First-principles data

With r²SCAN, we obtain for Sc8O3N5 (R-3m) a plasma energy ħω_p of 5.46 eV, a √⟨v_F²⟩ of 7.67 ×10⁵ m/s, a resistivity–mean free path product (ρλ) of 12.8 ×10⁻¹⁶ Ω m², a ħω_p,min of 5.30 eV, a max. plasma freq. of 5.54 eV and a ρλ product along the best axis of 12.6 ×10⁻¹⁶ Ω m².